{"formula": "MoFe₂GaN", "sg": "P4/mmm", "xc": "SevenNet-l3i5 (machine-learned potential)", "lowest optical phonon at the zone centre (negative if imaginary) [cm⁻¹]": -127.9}